Simulation summary

In₃GaAl₄Sb₇As in #6
functional: MACE-MPA-0 (machine-learned potential)
longitudinal acoustic velocity (polycrystalline average): 3.960 km s⁻¹
speed of sound (shear waves, polycrystal): 2.125 km s⁻¹
Debye characteristic temperature from elastic data: 224.3 K

Ti₂TaVO₈ in #44
functional: DFT-PBEsol
longitudinal acoustic velocity (polycrystalline average): 7.904 km s⁻¹
speed of sound (shear waves, polycrystal): 4.222 km s⁻¹
Debye characteristic temperature from elastic data: 639.6 K

Mn₃FeB₄ in #6
functional: DFT-r2SCAN
longitudinal acoustic velocity (polycrystalline average): 8.616 km s⁻¹
speed of sound (shear waves, polycrystal): 5.359 km s⁻¹
Debye characteristic temperature from elastic data: 869.7 K

Ga4Al3InAs4Sb4 in Cm
functional: PET-OMAD-S (machine-learned potential)
longitudinal acoustic velocity (polycrystalline average): 4.072 km s⁻¹
speed of sound (shear waves, polycrystal): 2.220 km s⁻¹
Debye characteristic temperature from elastic data: 245.9 K

Sn₂GeTe₂Se₂ in #12
functional: DFT (LDA)
longitudinal acoustic velocity (polycrystalline average): 3.401 km s⁻¹
speed of sound (shear waves, polycrystal): 1.590 km s⁻¹
Debye characteristic temperature from elastic data: 177.8 K

CoPtZn₂ in #225
functional: PET-OMat-S (machine-learned potential)
longitudinal acoustic velocity (polycrystalline average): 4.441 km s⁻¹
speed of sound (shear waves, polycrystal): 2.094 km s⁻¹
Debye characteristic temperature from elastic data: 295.9 K

Li₂AgI₃ in #36
functional: optB88-vdW
longitudinal acoustic velocity (polycrystalline average): 2.387 km s⁻¹
speed of sound (shear waves, polycrystal): 0.939 km s⁻¹
Debye characteristic temperature from elastic data: 97.57 K

zinc-blende BePo
functional: DFT-r2SCAN
longitudinal acoustic velocity (polycrystalline average): 3.674 km s⁻¹
speed of sound (shear waves, polycrystal): 2.196 km s⁻¹
Debye characteristic temperature from elastic data: 246.5 K

MoCoGa in #216
functional: MACE-MPA-0 (machine-learned potential)
longitudinal acoustic velocity (polycrystalline average): 5.735 km s⁻¹
speed of sound (shear waves, polycrystal): 2.772 km s⁻¹
Debye characteristic temperature from elastic data: 375.9 K

Hf₄Zr₄CN in #12
functional: DFT-PBEsol
longitudinal acoustic velocity (polycrystalline average): 4.368 km s⁻¹
speed of sound (shear waves, polycrystal): 2.163 km s⁻¹
Debye characteristic temperature from elastic data: 274.4 K

Ga₄SiGeSe₂ in #82
functional: DFT-PBEsol
longitudinal acoustic velocity (polycrystalline average): 4.694 km s⁻¹
speed of sound (shear waves, polycrystal): 2.616 km s⁻¹
Debye characteristic temperature from elastic data: 302.4 K

ZrTi₃W₂Si₄ in #38
functional: DFT-PBEsol
longitudinal acoustic velocity (polycrystalline average): 6.694 km s⁻¹
speed of sound (shear waves, polycrystal): 3.954 km s⁻¹
Debye characteristic temperature from elastic data: 528.4 K

Co3AgCu2 in Pm
functional: DFT-PBEsol
longitudinal acoustic velocity (polycrystalline average): 5.323 km s⁻¹
speed of sound (shear waves, polycrystal): 2.725 km s⁻¹
Debye characteristic temperature from elastic data: 398.6 K

NaSr₄B₃N₆ in #229
functional: PET-OMAD-S (machine-learned potential)
longitudinal acoustic velocity (polycrystalline average): 5.779 km s⁻¹
speed of sound (shear waves, polycrystal): 3.317 km s⁻¹
Debye characteristic temperature from elastic data: 444.7 K

V₅InBC in #44
functional: DFT-PBEsol
longitudinal acoustic velocity (polycrystalline average): 6.811 km s⁻¹
speed of sound (shear waves, polycrystal): 3.531 km s⁻¹
Debye characteristic temperature from elastic data: 511.6 K

Mn₃Pt₂Ni₅ in #47
functional: DFT-PBEsol
longitudinal acoustic velocity (polycrystalline average): 4.891 km s⁻¹
speed of sound (shear waves, polycrystal): 2.522 km s⁻¹
Debye characteristic temperature from elastic data: 366.5 K

NbCo5 in Cmmm
functional: DFT-PBEsol
longitudinal acoustic velocity (polycrystalline average): 6.357 km s⁻¹
speed of sound (shear waves, polycrystal): 3.417 km s⁻¹
Debye characteristic temperature from elastic data: 506.7 K

Li3TeF in Pm-3m
functional: PET-MAD-S 1.6 (machine-learned potential)
longitudinal acoustic velocity (polycrystalline average): 4.732 km s⁻¹
speed of sound (shear waves, polycrystal): 2.947 km s⁻¹
Debye characteristic temperature from elastic data: 393.9 K

FeZn₂ in #63
functional: DFT-PBEsol
longitudinal acoustic velocity (polycrystalline average): 4.923 km s⁻¹
speed of sound (shear waves, polycrystal): 2.550 km s⁻¹
Debye characteristic temperature from elastic data: 365.2 K

Al₂B₄SbPAs₄ in #8
functional: PET-OMAD-S (machine-learned potential)
longitudinal acoustic velocity (polycrystalline average): 6.299 km s⁻¹
speed of sound (shear waves, polycrystal): 3.644 km s⁻¹
Debye characteristic temperature from elastic data: 471.8 K

ZnCd5Se3TeS2 in Pm
functional: DFT-PBEsol
longitudinal acoustic velocity (polycrystalline average): 3.757 km s⁻¹
speed of sound (shear waves, polycrystal): 1.768 km s⁻¹
Debye characteristic temperature from elastic data: 197.9 K

Ga₆Al₂PNAs₆ in #38
functional: GFN1-xTB (tight binding)
longitudinal acoustic velocity (polycrystalline average): 4.765 km s⁻¹
speed of sound (shear waves, polycrystal): 2.648 km s⁻¹
Debye characteristic temperature from elastic data: 315.4 K

V₁₂MoWMn₂ in #139
functional: DFT-PBEsol
longitudinal acoustic velocity (polycrystalline average): 5.932 km s⁻¹
speed of sound (shear waves, polycrystal): 2.368 km s⁻¹
Debye characteristic temperature from elastic data: 341.2 K

Li₂AlGaTe₄ in #82
functional: DFT-PBEsol
longitudinal acoustic velocity (polycrystalline average): 3.247 km s⁻¹
speed of sound (shear waves, polycrystal): 1.679 km s⁻¹
Debye characteristic temperature from elastic data: 181.2 K